Computed values

| Formula | Case | Functional | Remark | Result |
|---|---|---|---|---|
| SiMe3(OH) adsorbed on Ir(111), with a quarter layer of O in fcc hollows (2×2) | coverage 0.98 per nm², intact | r2SCAN+rVV10 | - | deformation energy of the surface 0.08 eV; E(adsorbate in adsorbed geometry) − E(relaxed free adsorbate) 0.11 eV; interaction energy of the deformed adsorbate and surface -1.42 eV; ΔEc,nl on adsorption (nonlocal dispersion term) -0.50 eV |
| 1,2,4-triazole adsorbed on TiN(111), with a full layer of O in the places of the next N | not dissociated, surface concentration 1.08E14 cm-2 | r2SCAN+rVV10 | an idealized termination; a bond of the surface opens | deformation energy of the surface 1.41 eV; E(adsorbate in adsorbed geometry) − E(relaxed free adsorbate) 0.06 eV; interaction energy of the deformed adsorbate and surface -2.26 eV; ΔEc,nl on adsorption (nonlocal dispersion term) -0.15 eV |
| Hf(NMe2)4 adsorbed on bare hexagonal La2O3(0001) | not dissociated, surface concentration 0.83E14 cm-2 | r2SCAN+rVV10 | - | deformation energy of the surface 0.36 eV; E(adsorbate in adsorbed geometry) − E(relaxed free adsorbate) 1.23 eV; interaction energy of the deformed adsorbate and surface -4.23 eV; ΔEc,nl on adsorption (nonlocal dispersion term) -1.02 eV |
| NF2 adsorbed on α-cristobalite SiO2(101) with 4.9 single silanols per nm² | coverage 0.61 per nm², intact | r2SCAN+rVV10 | at best metastable, as a reacted form is lower in r2SCAN+rVV10 | deformation energy of the surface 0.01 eV; E(adsorbate in adsorbed geometry) − E(relaxed free adsorbate) 0.00 eV; interaction energy of the deformed adsorbate and surface -0.21 eV; ΔEc,nl on adsorption (nonlocal dispersion term) -0.12 eV; ZPE change on adsorption 0.02 eV; largest harmonic wavenumber of the adsorbed species 1085 cm-1 |
| H₂S on hydroxylated wurtzite-phase ZnO(0001) carrying 5.6 μ-OH groups per nm² | not dissociated, surface concentration 0.92E14 cm-2 | r2SCAN+rVV10 | the slab has an unscreened polarization field; at best metastable, as a reacted form is lower in r2SCAN+rVV10; a bond of the surface opens | deformation energy of the surface 0.58 eV; E(adsorbate in adsorbed geometry) − E(relaxed free adsorbate) 0.01 eV; interaction energy of the deformed adsorbate and surface -1.08 eV; ΔEc,nl on adsorption (nonlocal dispersion term) -0.17 eV; ZPE change on adsorption 0.08 eV; largest harmonic wavenumber of the adsorbed species 2647 cm-1 |
| MeNH2 adsorbed on bare α-Al2O3(0001) | not dissociated, surface concentration 0.73E14 cm-2 | r2SCAN+rVV10 | - | deformation energy of the surface 0.30 eV; E(adsorbate in adsorbed geometry) − E(relaxed free adsorbate) 0.03 eV; interaction energy of the deformed adsorbate and surface -2.38 eV; ΔEc,nl on adsorption (nonlocal dispersion term) -0.19 eV |
| SiH2Cl2 adsorbed on hydroxylated rutile SnO2(110), with 4.7 terminal OH and 4.7 bridging OH per nm² | coverage 0.78 per nm², intact | r2SCAN+rVV10 | - | deformation energy of the surface 0.00 eV; E(adsorbate in adsorbed geometry) − E(relaxed free adsorbate) 0.00 eV; interaction energy of the deformed adsorbate and surface -0.44 eV; ΔEc,nl on adsorption (nonlocal dispersion term) -0.29 eV; ZPE change on adsorption 0.02 eV; largest harmonic wavenumber of the adsorbed species 2307 cm-1 |
| Cl2 adsorbed on hydroxylated bixbyite Y2O3(111), with 3.1 bridging OH per nm² | coverage 0.52 per nm², intact | r2SCAN+rVV10 | partly dissociated, with a bond stretched by over 18% | deformation energy of the surface 0.68 eV; E(adsorbate in adsorbed geometry) − E(relaxed free adsorbate) 0.95 eV; interaction energy of the deformed adsorbate and surface -2.99 eV; ΔEc,nl on adsorption (nonlocal dispersion term) -0.22 eV; ZPE change on adsorption 0.03 eV; largest harmonic wavenumber of the adsorbed species 364 cm-1 |
| adsorbed H₂O on the distorted bare c-TaN(100) surface | not dissociated, surface concentration 0.65E14 cm-2 | r2SCAN+rVV10 | the thin slab distorts; the surface is metastable, as it has a lower form; at best metastable, as a reacted form is lower in r2SCAN+rVV10 | deformation energy of the surface 0.07 eV; E(adsorbate in adsorbed geometry) − E(relaxed free adsorbate) 0.02 eV; interaction energy of the deformed adsorbate and surface -1.16 eV; ΔEc,nl on adsorption (nonlocal dispersion term) -0.15 eV; ZPE change on adsorption 0.10 eV; largest harmonic wavenumber of the adsorbed species 3724 cm-1 |
| SiCl₄ on the fully Si–F terminated Si(111) surface | not dissociated, surface concentration 0.87E14 cm-2 | r2SCAN+rVV10 | an idealized termination | deformation energy of the surface 0.00 eV; E(adsorbate in adsorbed geometry) − E(relaxed free adsorbate) 0.00 eV; interaction energy of the deformed adsorbate and surface -0.28 eV; ΔEc,nl on adsorption (nonlocal dispersion term) -0.21 eV; ZPE change on adsorption 0.01 eV; largest harmonic wavenumber of the adsorbed species 614 cm-1 |
| HfCl₄ on the fully Ge–H terminated Ge(111) surface | not dissociated, surface concentration 0.80E14 cm-2 | r2SCAN+rVV10 | - | deformation energy of the surface 0.03 eV; E(adsorbate in adsorbed geometry) − E(relaxed free adsorbate) 0.11 eV; interaction energy of the deformed adsorbate and surface -0.56 eV; ΔEc,nl on adsorption (nonlocal dispersion term) -0.32 eV; ZPE change on adsorption 0.01 eV; largest harmonic wavenumber of the adsorbed species 386 cm-1 |
| tBuOH adsorbed on bare Co(0001) | coverage 1.19 per nm², intact | r2SCAN+rVV10 | - | deformation energy of the surface 0.09 eV; E(adsorbate in adsorbed geometry) − E(relaxed free adsorbate) 0.04 eV; interaction energy of the deformed adsorbate and surface -1.00 eV; ΔEc,nl on adsorption (nonlocal dispersion term) -0.41 eV |